AgHfVO5 (space group C2/c), electrons; r2SCAN with spin–orbit coupling; thermopower at room temperature for a doping level of 1e+18 cm⁻³: -569 uV/K; thermopower at room temperature for a doping level of 1e+19 cm⁻³: -373 uV/K; thermopower at room temperature for a doping level of 1e+20 cm⁻³: -195 uV/K; thermopower at room temperature for a doping level of 1e+21 cm⁻³: -81 uV/K
vanadium(V) oxide (space group Fdd2, #43), free holes; r2SCAN with spin–orbit coupling (remark: The holes are so heavy that they may hop rather than move in bands, which the calculation assumes); thermopower at room temperature for a doping level of 1e+18 cm⁻³: 788 uV/K; thermopower at room temperature for a doping level of 1e+19 cm⁻³: 590 uV/K; thermopower at room temperature for a doping level of 1e+20 cm⁻³: 392 uV/K; thermopower at room temperature for a doping level of 1e+21 cm⁻³: 199 uV/K